Simulation summary

Mo3VTe8 [P-6m2], neutral Vac_Mo defect (site 1 of 2), periodic cell with 36 atoms by SOGGA (remark: doubtful) => net spin magnetic moment per cell 3.001 μ_B
MnO [R-3m], neutral V_O defect, 28-atom simulation cell, -3.6% equibiaxial strain parallel to (0001) by PBEsol => net spin magnetic moment per cell 0.000 μ_B, largest on-site spin moment 3.926 μ_B
SrWO4 [C2/c], Co_W defect, substituted fraction x = 1/4 by r²SCAN+rVV10 => net spin magnetic moment per cell 3 μ_B, largest on-site spin moment 1.668 μ_B
Ga2AlN3 [Cc], Mn substituting for Al, 1 in 6 by PBEsol => net spin magnetic moment per cell 4 μ_B, largest on-site spin moment 3.170 μ_B